Simulation summary

Rb2Mg2S3 (space group C2/m) was studied in r²SCAN+rVV10, where its average Bader volume of Rb equals 28.6 Å3, its average Bader volume of Mg equals 6.3 Å3 and its average Bader volume of S equals 40.0 Å3.

Zr3Pd2Pt (space group P2_1/m) was studied in DFT-r2SCAN, where its average Bader volume of Zr equals 14.3 Å3, its average Bader volume of Pd equals 22.8 Å3 and its average Bader volume of Pt equals 25.8 Å3.

Sr2Ca2Mn3FeO12 (space group Pm) was studied in r²SCAN+U, where its average Bader volume of Sr equals 14.4 Å3, its average Bader volume of Ca equals 11.3 Å3, its average Bader volume of Mn equals 6.6 Å3, its average Bader volume of Fe equals 6.5 Å3 and its average Bader volume of O equals 11.6 Å3.

Within r²SCAN+U+rVV10, V3SBr4Cl3 (space group Cm) is found to have an average Bader volume of V of 9.8 Å3, an average Bader volume of S of 27.1 Å3, an average Bader volume of Br of 31.1 Å3 and an average Bader volume of Cl of 27.9 Å3.

Within DFT-r2SCAN, thortveitite-type magnesium diphosphate is found to have an average Bader volume of Mg of 4.9 Å3, an average Bader volume of P of 2.6 Å3 and an average Bader volume of O of 14.6 Å3.

HfCoZnAl (space group F-43m) was studied in DFT-r2SCAN, where its average Bader volume of Hf equals 13.8 Å3, its average Bader volume of Co equals 18.5 Å3, its average Bader volume of Zn equals 16.4 Å3 and its average Bader volume of Al equals 9.8 Å3.

BaIrAgGa2 (space group P4/mmm) was studied in DFT-r2SCAN, where its average Bader volume of Ba equals 27.9 Å3, its average Bader volume of Ir equals 25.5 Å3, its average Bader volume of Ag equals 25.5 Å3 and its average Bader volume of Ga equals 21.4 Å3.

Within DFT-r2SCAN, Y5Au2Si2 (space group Cmce) is found to have an average Bader volume of Y of 16.7 Å3, an average Bader volume of Au of 36.6 Å3 and an average Bader volume of Si of 30.4 Å3.